Q: What does WC give for HfW3C2 in P63/mmc (-1% equibiaxial strain in (0001))?
A: The volume is 13.1 Å³ per atom.